crystal	space group	system	method	remark	result
(11-20) facet of α-AlF3	-	reaction AlCl2* + F* + SiCl4(g) → AlCl3* + SiFCl3(g) at a top Al atom (originally bonded to 5 F), cell area 1.39 nm²	r2SCAN+rVV10	not checked against measurements; a state may be metastable	reaction energy of the ligand's uptake 0.49 eV
wurtzite gallium(III) nitride	-	Fe–Si complex (Fe_Ga–Si_Ga), charge +1, C1 symmetry, local vibrational mode: the 5th highest of 7, in a phonon gap	r2SCAN	-	share of the mode's kinetic energy (on an N 1.79 Å from the defect's Si) 0.04; angle of the motion from the c axis (for the defect's Si) 87 degrees
Pmn21-HfO2 (polar orthorhombic) as a freestanding (011) slab 5 cation layers thick	-	3.4 × 5.1 × 3.8 Å cell setting, extra F⁻ on the positive side and F in place of O on the negative side, 1 each per 43 Å² cell	r2SCAN+rVV10	the same calculation in HSE06 missed its lab check; it may have no barrier to the lower form; only metastable; the k-mesh can miss a band edge	ionisation energy (from the bulk band edge, polarization's positive face) 8.55 eV; ionisation energy (from the bulk band edge, polarization's negative face) 8.13 eV
perovskite SrTiO3 with 1 Ti replaced by Zr in a supercell of 4 formula units	-	film: (001), lattice clamped to: SrRuO3, space group: P4, axes: pseudocubic a ≤ b, single domain, 0 K, fixed strain	r2SCAN+rVV10 with PBEsol's Born charges and ε∞	this method missed its lab check; functionals give different space groups; for one orientation of the dopants; the cell is polar, so this may be a frozen ferroelectric's response; omits the quantum motion that keeps real SrTiO3 non-polar	mean static permittivity 290; static permittivity normal to the film 42.1; static permittivity along a 414; static permittivity along b 414; static permittivity along c 42.1
Ru(0001) surface with a 1/4 ML p(2×2) oxygen adlayer in hcp hollow sites	-	F atom (in FN; bonded to N) of reacted NF3 (split into FN (on Ru) and 2 × F (on Ru)), surface coverage 0.99 nm⁻²	PBEsol ΔSCF on r2SCAN+rVV10 geometries	its lab check passed, but had no case like this; other products may be lower	core-level F 1s binding energy (from the Fermi level, calibrated to one measured line) 684.27 eV
polar orthorhombic (Pca21) Hf0.5Zr0.5O2 with La on 18.8% of the cation sites and compensating vacancies on 4.69% of the O sites	-	stress-free, one quasi-random Hf13Zr13La6O61 cell	HSE06	not checked against measurements; the polar phase is strongly distorted	Hill bulk modulus 180 GPa; Hill shear modulus 81 GPa
rutile TiO2	P42/mnm	Cu on Ti's site, charge +2, spin 5/2, about C1 symmetry, nucleus: Cu with 6 O at 1.95 to 1.97 Å, part of the defect and with the most spin	HSE06	transition-metal guests' couplings missed their lab check; a lower, rearranged state exists; much of the isotropic part may be the PAW potential's error; the orbital term is left out, and may be large	principal ⁶³Cu hyperfine value (smallest in size) -138 MHz; principal ⁶³Cu hyperfine value (middle in size) -139 MHz; principal ⁶³Cu hyperfine value (largest in size) -152 MHz; core-polarization part of the isotropic ⁶³Cu hyperfine coupling -67.0 MHz
the reaction CH3C(CH)NC(CH3)NC(CH2)CH2* → CH3C(C)NC(CH3)NC(CH2)CH2* + H* on Cu(111)	-	-	RPBE//rev-vdW-DF2	not checked against measurements	reaction energy (each species adsorbed separately) 1.22 eV
amorphous In-Ga oxide (In:Ga = 1:1)	-	Ga atom (bonded to 4 O; 3.92 Å from the defect) at interstitial H (charge +1; as a hydroxyl; nearest metals In at 2.7 Å, Ga at 2.7 Å, In at 2.7 Å, Ga at 2.8 Å and In at 2.9 Å)	r2SCAN	such values missed their lab check; a learned potential made the glass; includes a lasting rearrangement of the glass	quadrupole coupling C_Q of ⁷¹Ga 8.5 MHz; field-gradient asymmetry η 0.69
Mn segregated to the coincidence interface between Mo(001) and TiN(001)	-	Γ = 1/0.79 atoms/nm², 8:9 interface supercell, twisted by 45°, TiN lattice strained -0.7% and -0.7%	r2SCAN	not checked against measurements; an idealized interface, with no sites tried inside the TiN	segregation energy from a substitutional site in bulk Mo (negative if bound) (most stable site) -1.18 eV
amorphous Ga-Zn oxide (Ga:Zn = 2:1)	-	Ga atom (neighbours O at 1.89, 1.89, 1.99, 2.04 and 2.06 Å; nearest metal Ga at 2.82 Å; 2.1 Å from the defect) at an O vacancy holding one H (charge 0; as H on metal; the missing O was bonded to 2 Ga and 2 Zn; nearest metals Ga at 1.9 Å, Zn at 2.1 Å, Ga at 2.1 Å, Zn at 3.2 Å and Ga at 3.2 Å)	r2SCAN	not checked against measurements; a learned potential made the glass; this method's Ga and In couplings were 30 to 70% too small in two measured radicals; the isotropic part lacks core polarization; this form is never the stable one in HSE06	isotropic ⁶⁹Ga hyperfine coupling 72.3 MHz; principal ⁶⁹Ga hyperfine value (smallest in size) 67.6 MHz; principal ⁶⁹Ga hyperfine value (middle in size) 68.3 MHz; principal ⁶⁹Ga hyperfine value (largest in size) 80.9 MHz
third intermediate in the aqueous cleavage of the Si-N bond of Si(NH2)F2-NH2 (a cluster model of silicon nitride) by acid hydrolysis with H3O⁺	-	3 further explicit waters, etchant at 1 mol/L, associative path; at this point: adduct	ωB97M-V/SMD//B3LYP-D4	-	Si-N Wiberg bond order (bond to the leaving group) 0.72; intrinsic atomic orbital charge on the central Si 1.94 e; intrinsic atomic orbital charge on the leaving N -0.99 e; Si-O Wiberg bond order (new bond) 0.70
AlN(0001) with NH2 and NH3 coadsorbed in a 3:1 ratio and occupying all top-layer Al sites	-	band of the rock of NH2 bonded to Al (the 3rd highest in wavenumber of 3 such; 2 modes per cell), simulation cell of 1.0 nm²	r2SCAN+rVV10	the slab has an unscreened polarization field	harmonic wavenumber (intensity-weighted mean) 719 cm-1
clean RuAl(110)	-	C atom (bonded to H and 2 C, and to Ru of the surface) of intact adsorbed acetylacetone (enol), surface coverage 1.00 nm⁻²	PBEsol ΔSCF on r2SCAN+rVV10 geometries	not checked against measurements	core-level C 1s binding-energy shift (relative to C bonded to H and 2 C in gaseous Hacac, after adding the adsorbate-free surface's work function) -1.04 eV
loss of CH2CHCH2* from Ir(CH2CHCH2)* to leave Ir* on the Si-terminated (011) facet of IrSi (axes chosen so that b < a < c)	-	-	optB88-vdW//rev-vdW-DF2	the same calculation in rev-vdW-DF2 missed its lab check; the surface itself rearranges; the barrier may be far too high, as the path may not begin at the reactant's lowest pose	activation barrier from the adsorbed reactant 1.38 eV
bare Pt(111) surface	-	reaction Ru(dmbd)(CO)3 → Ru(dmbd)(CO)2* + CO* (Ru(dmbd)(CO)3 = tricarbonyl(2,3-dimethylbutadiene)ruthenium), 1.07 nm² periodic slab, gas held at 10 Pa	transition-state theory on r2SCAN+rVV10	this method missed its lab check on sticking probabilities; its electronic state is in doubt; the adsorbed molecule has a nearly broken bond	log10 of the net rate per site in s⁻¹, ignoring competing reactions (150 °C) 4.2; log10 of the net rate per site in s⁻¹, ignoring competing reactions (250 °C) 4.1; log10 of the net rate per site in s⁻¹, ignoring competing reactions (350 °C) 4.1; log10 of the net rate per site in s⁻¹, ignoring competing reactions (450 °C) 4.1
an intermediate of the gas-phase ligand exchange HfF4 + AlI3 → HfF3I + AlFI2	-	singlet, with both the old and the new bonds, off the path	ωB97X-D3(BJ)	-	Al-F distance (bond that the reaction forms) 1.76 Å; Al-F Mayer bond order (bond that the reaction forms) 0.74
reaction Mo((CH3)3CN)2(HN(CH3)2)(N(CH3)2)(NH)* → Mo((CH3)3CN)2(N(CH3)2)(NH)* + HN(CH3)2* on Mo/N-terminated β-Mo2N(001)	-	-	RPBE//rev-vdW-DF2	the top lies below the separated reactants or products	activation barrier from the adsorbed reactant -0.14 eV
gaseous c-C4H6F2⁺	-	doublet, cation of: 1,1-difluorocyclobutane	ωB97X-D3(BJ)	-	C-F bond length 1.292 Å; shortest C-C bond length 1.492 Å; longest C-C bond length 1.899 Å; C-H bond length 1.089 Å
an isolated pair of neutral Fe and In atoms	-	lowest electronic state found, head-on collision, by centre-of-mass energy	scalar-relativistic Hartree-Fock	not checked against measurements	distance of closest approach (at 1000 eV) 0.612 Å; distance of closest approach (at 3000 eV) 0.4367 Å
monoclinic indium gallium zinc oxide	P2/m	Rh on the Ga site (Rh_Ga), ordered-cation model, N↑ − N↓ equivalent to 1 μB at q = +1 and 2 μB at q = 0	HSE06	such barriers missed their lab check, and real ones can be far lower	classical capture barrier from the configuration-coordinate curves (electron capture at charge +1) 0.02 eV; Marcus capture barrier (electron capture at charge +1) 0.03 eV; Marcus capture barrier (hole capture at charge 0) 0.02 eV
single K atom on suspended graphene with one C vacancy and N substituted at all 3 rim sites	-	adsorption minimum, periodically repeated 71-atom sheet	r2SCAN+rVV10	-	work function (on the atom's side) 3.27 eV
cleavage of the Ge–Si bond by aqueous OH⁻ in the Ge(SiH3)2(OH)-SiH3 cluster model of SiGe	-	adduct-free direct pathway, 1 M etchant, 3 added explicit waters	LC-ωPBE-D3(BJ)/SMD//B3LYP-D4	this method missed its lab check	Gibbs energy of the reactant complex relative to the separated reactants (25 °C) 10.3 kJ/mol; Gibbs energy of the intermediate relative to the separated reactants (with the bond broken and a new group on the center, 25 °C) 94.9 kJ/mol; Gibbs energy of the second transition state relative to the separated reactants (H transfer, 25 °C) 98.7 kJ/mol; Gibbs energy of the product complex relative to the separated reactants (25 °C) 14.3 kJ/mol
GaP	F-43m	C on P's site at the intrinsic stacking fault on (111), charge -1, relative to its site in the bulk on the polar fault's lower-energy side	r2SCAN (VASP)	not checked against measurements; uncertain by about 0.005 eV from the potential step across the fault	site energy (0.4 Å from the fault's middle towards the anion face, in hexagonal stacking) 0.055 eV; site energy (2.8 Å from the fault's middle towards the cation face, in hexagonal stacking) 0.040 eV; site energy (3.6 Å from the fault's middle towards the anion face, in cubic stacking) 0.018 eV; site energy (5.9 Å from the fault's middle towards the cation face, in cubic stacking) 0.003 eV; site energy (9.9 Å from the fault's middle towards the anion face, in cubic stacking) 0.003 eV
ZrF4 (β polymorph), (100) surface	-	reaction Zr(OiPr)* + F* + iPrOH(g) → Zr(OiPr)2* + HF(g) at a top Zr atom (originally bonded to 6 F), cell area 1.54 nm²	rev-vdW-DF2//r2SCAN+rVV10	not checked against measurements; a state may be metastable	reaction energy of the ligand's uptake 0.20 eV
Al(CH3CH(CH2)CH3)(CH3)* on Al-terminated γ-TiAl(110)	-	-	rev-vdW-DF2	some starts fell apart, so it may be short-lived	net Bader charge on the adsorbate -0.66 e; work function change on adsorption (one adsorbate per 1.37 nm²) -0.25 eV; highest harmonic wavenumber of the adsorbate 3000 cm-1
amorphous SiO2 surface bearing 4.1 OH groups per nm²	-	reaction benzaldehyde → C7H6O* (in which the surface's O-Si bond parts), 1.45 nm² periodic slab, gas held at 10 Pa	transition-state theory on ωB97M-V//r2SCAN+rVV10	r2SCAN+rVV10 missed its lab check on sticking probabilities; one patch of a glass that a learned potential made; the slab has a lower form	Arrhenius activation energy of the reaction from the adsorbed state (250 °C) 2.07 eV; log10 of the rate constant of the reaction from the adsorbed state in s⁻¹ (250 °C) -7.5; log10 of the reverse rate constant in s⁻¹ (250 °C) -7.6; log10 of the reaction probability per collision (250 °C) -14.4
β-Si3N4(0001) with 6.0 OH and 6.0 NH per nm²	-	surface O atom (bonded to Si, and to Hf of the adsorbate; accepting an H bond from N; level with the adsorbate-free surface's top heavy atom) beside the adsorbed product of the step O-H* + Hf(NMe2)4 → O-Hf(NMe2)3* + HNMe2, coverage 0.67 per nm²	HSE06 ΔSCF on r2SCAN+rVV10 geometries	its lab check passed, but had no case like this; the surface is metastable, as it has a lower form; the product may have lower forms	core-level O 1s binding energy (from the vacuum level of the adsorbate-free surface, calibrated to one measured line) 536.32 eV
wurtzite Al0.67Sc0.33N with B on 16.7% of the cation sites	-	(0001) film at +3% biaxial strain, one quasi-random Al24Sc16B8N48 cell	PBEsol	not checked against measurements	static permittivity perpendicular to c (at fixed strain) 12.20; static permittivity along c (at fixed strain) 20.83
cubic strontium titanium oxide	Pm-3m	cubic perovskite, (001)[100] shear, remaining stress components relaxed	RPBE	in r2SCAN the structure is unstable, or nearly so, even before it's strained	true shear stress (at 1.4% shear strain) 1.48 GPa; true shear stress (at 3.5% shear strain) 3.72 GPa; true shear stress (at 7% shear strain) 7.46 GPa; true shear stress (at 10.5% shear strain) 11.2 GPa; true shear stress (at 14% shear strain) 15.0 GPa; true shear stress (at 17.5% shear strain) 18.7 GPa
cubic ScAl	Pm-3m	H bound to the Al vacancy, H coordinated by 1 Al and 4 Sc, vacancy formation energy included, H referenced to H2 gas and removed Al to elemental Al	r2SCAN+rVV10 on rescaled r2SCAN geometries	not checked against measurements	solution energy (without zero-point energy) 1.03 eV; solution energy (with zero-point energy from r2SCAN) 1.05 eV
amorphous indium gallium zinc oxide with an atomic ratio of In:Ga:Zn = 1:4:1	-	Ga atom (bonded to 4 O; 3.80 Å from the defect) at an O vacancy (charge 0; the missing O was bonded to 1 In and 1 Ga; nearest metals Ga at 1.6 Å, In at 1.7 Å, Ga at 2.8 Å, Zn at 3.0 Å and Ga at 3.7 Å)	r2SCAN	such values missed their lab check; a learned potential made the glass	quadrupole coupling C_Q of ⁷¹Ga 15.2 MHz; field-gradient asymmetry η 0.83